DFT results

Within rVV10, C$_2$H$_9$N$_4$O$_4$P in No. 9 (remark: doubtful: the cell isn't fully relaxed) is found to have a hole eff. mass (directional harmonic avg.) of 5.190 mₑ.